First-principles data

Calculations on rhombohedral Mn2S3 [R-3c] (at 6 gigapascals) with GGA-PBEsol yield a magnetic moment of 0.00 μB/atom.
Calculations on Mo2V2STe7 [P3m1] (+0.5% uniaxial strain along [0001]) with r2SCAN+D3(BJ) yield a magnetic moment of 0.17 μB/atom.
With r²SCAN, we obtain for rhombohedral ZrMnO3 [R3c] a magnetic moment of 0.00 μB/atom.
Calculations on tetragonal Fe2Sr2OSe2F2 [I4/mmm] (FM ordering) with DFT-LDA yield a magnetic moment of 0.83 μB/atom.
Calculations on hexagonal Mo3Ni2O8 [P63mc] (under biaxial strain of +2% in the (0001) plane) with HSE (remark: doubtful: a label or description may not fit the structure that was computed) yield a magnetic moment of 0.31 μB/atom.
Calculations on tetragonal CoFe7 [I4/mmm] with GGA-PBEsol yield a magnetic moment of 2.23 μB/atom.
With DFT-LDA, we obtain for orthorhombic CoRhRu [Pmm2] a magnetic moment of 0.50 μB/atom.
Calculations on tetragonal AlAu3Mn2 [P4mm] with GGA-PBEsol yield a magnetic moment of 1.34 μB/atom.
With GGA-PBEsol, we obtain for orthorhombic V2CrCN2 [Fmmm] a magnetic moment of 0.00 μB/atom.
With HSE, we obtain for rhombohedral VBaCl6 [R-3] (↑↑ spin arrangement) a magnetic moment of 0.12 μB/atom.
With r²SCAN, we obtain for trigonal RuNiCo [P3m1] a magnetic moment of 0.92 μB/atom.
Calculations on tetragonal Al4Cr [I4/m] (FM ordering) with vdW-DF-cx yield a magnetic moment of 0.09 μB/atom.